Computed values

We ran optB88-vdW//rev-vdW-DF2 on splitting of chemisorbed PH3 into adsorbed PH2 and a hydrogen adatom on Si-terminated CoSi2(111) (remark: the same calculation in rev-vdW-DF2 missed its lab check) and found that its activation energy from the adsorbed reactant is 0.94 eV and its apparent activation barrier, referenced to the gas-phase reactant is -0.22 eV.

When the reaction CHNH* → HCN* + H* on Al/Ni-terminated NiAl(110) is calculated with optB88-vdW//rev-vdW-DF2 (remark: the same calculation in rev-vdW-DF2 missed its lab check), the activation energy from the adsorbed reactant is 1.42 eV.

When the reaction Rh(cod)(Cp)* → Rh(Cp)* + cod* on Rh(111) precovered with 5.1 O per nm² (1.57 nm² cell, cod: 1,5-cyclooctadiene) is calculated with r2SCAN+rVV10//rev-vdW-DF2 (remark: the same calculation in rev-vdW-DF2 missed its lab check on clean surfaces' barriers; DFT didn't follow the whole path; the slab's lower magnetic state isn't used), the activation energy from the adsorbed reactant is 1.74 eV.

We ran r2SCAN+rVV10//rev-vdW-DF2 on the reaction Mo((CH3)3CNH2)((CH3)3CN)N* → Mo((CH3)3CN)N* + (CH3)3CNH2* on Mo/N-terminated β-Mo2N(001) (remark: the same calculation in rev-vdW-DF2 missed its lab check) and found that its activation energy from the adsorbed reactant is 1.10 eV.

When the decomposition of surface-bound Si2H6 to surface-bound SiH3SiH2 and hydrogen adatom on Cu(111) is calculated with r2SCAN+rVV10//rev-vdW-DF2 (remark: the same calculation in rev-vdW-DF2 missed its lab check; an adsorbate has partly split; it probably has a faster way to split), the activation energy from the adsorbed reactant is 0.11 eV.

We ran r2SCAN+rVV10//rev-vdW-DF2 on loss of one H atom from adsorbed AlH(CH3) to the surface, forming Al(CH3)* and H*, on Al-terminated CuAl2(001) (θ phase) (remark: the same calculation in rev-vdW-DF2 missed its lab check; the surface itself rearranges) and found that its activation energy from the adsorbed reactant is 0.60 eV.

We ran optB88-vdW//rev-vdW-DF2 on the reaction Al(N(CH3)2)(CH3)* → Al(N(CH3)2)* + CH3* on Mo(110) (remark: the same calculation in rev-vdW-DF2 missed its lab check) and found that its activation energy from the adsorbed reactant is 0.59 eV.

When the decomposition of surface-bound CH3C(C)CH3 to surface-bound CH3C(C)CH2 and hydrogen adatom on Ru(0001) is calculated with RPBE//rev-vdW-DF2, the activation energy from the adsorbed reactant is 0.87 eV.